Computed values

Task: estimate the HSE result for As on N's site next to Mn on Ga's site in wurtzite GaN (P63mc) (charge 0, spin 2, about C3v symmetry, nucleus: Ga with 4 N at 1.94 to 2.01 Å, 4.55 Å from the atom with the most spin).
Answer: ⁶⁹Ga quadrupole coupling constant 14.1 MHz, quadrupolar asymmetry parameter η<sub>Q</sub> 0.00, Voronoi spin population of the atom 0.002 electrons, s-projected spin magnetization within the atom's PAW sphere 0.001 electrons and site-projected net spin of p character (PAW sphere) 0.001 electrons

Q: What does HSE give for the zinc-carbon pair (Zn<sub>Ga</sub>–C<sub>O</sub>) in β-Ga<sub>2</sub>O<sub>3</sub> (No. 12) (charge 0, spin 1/2, on the Ga site with 4 O at a mean 1.84 Å and the O site with 3 Ga at a mean 1.87 Å, about C1 symmetry, nucleus: Ga with 4 O at 1.81 to 2.00 Å, 2.85 Å from the atom with the most spin)?
A: The ⁶⁹Ga quadrupole coupling constant is 45.6 MHz, the quadrupolar asymmetry parameter η<sub>Q</sub> is 0.52, the Voronoi spin population of the atom is 0.003 electrons, the s-projected spin magnetization within the atom's PAW sphere is 0.001 electrons, the site-projected net spin of p character (PAW sphere) is 0.001 electrons and the N<sub>d</sub>↑ − N<sub>d</sub>↓ in the atom's PAW sphere is 0.001 electrons.

Task: estimate the PBEsol on HSE06 geometries result for the copper-gallium pair (Cu<sub>i</sub>–Ga<sub>Al</sub>) in corundum (Al<sub>2</sub>O<sub>3</sub>) (charge +2, spin 1/2, about C1 symmetry, nucleus: Ga with 6 O at 1.86 to 2.17 Å, part of the defect, 3.76 Å from the atom with the most spin).
Answer: ⁶⁹Ga quadrupole coupling constant 14.7 MHz and Voronoi spin population of the atom 0.003 electrons

Q: What does DD-PBE0 on HSE06 geometries give for the vacancy-nitrogen pair (V<sub>In</sub>–N<sub>O</sub>) in InGaZnO<sub>4</sub> (No. 10) (Ga and Zn ordered in rows, charge +1, spin 1/2, on the In site with 6 O at a mean 2.19 Å and the O site with 1 Ga and 3 In at a mean 2.15 Å, about C1 symmetry, nucleus: Ga with 5 O at 1.86 to 2.11 Å, 2.95 Å from the atom with the most spin)?
A: The ⁶⁹Ga quadrupole coupling constant is 28.5 MHz and the Voronoi spin population of the atom is 0.003 electrons.

Q: What does DD-PBE0 on HSE06 geometries give for the nitrogen-gallium pair (N<sub>i</sub>–Ga<sub>Al</sub>) in AlN (charge +1, spin 1, about Cs symmetry, nucleus: Ga with 4 N at 1.89 to 1.96 Å, part of the defect, 1.96 Å from the atom with the most spin)?
A: The ⁶⁹Ga quadrupole coupling constant is 47.7 MHz and the Voronoi spin population of the atom is 0.031 electrons.

Task: estimate the r²SCAN on HSE06 geometries result for Be on Si's site next to Ga on Si's site in 4H-SiC (P63mc) (4H polytype, charge 0, spin 1/2, on the hexagonal site of Si and the hexagonal site of Si, about C1 symmetry, nucleus: Ga with 4 C at 1.97 to 2.09 Å, part of the defect, 3.57 Å from the atom with the most spin) (remark: not fully relaxed; probably depends on the cell's size).
Answer: ⁶⁹Ga quadrupole coupling constant 34.2 MHz and Voronoi spin population of the atom 0.004 electrons

Q: What does DD-PBE0 on HSE06 geometries give for the copper-gallium pair (Cu<sub>i</sub>–Ga<sub>Si</sub>) in α-quartz SiO<sub>2</sub> (charge +1, spin 1/2, about C1 symmetry, nucleus: Ga with 4 O at 1.74 to 1.91 Å, part of the defect, 2.8 Å from the atom with the most spin) (remark: the sign means little, as η is near 1)?
A: The ⁶⁹Ga quadrupole coupling constant is 50.2 MHz.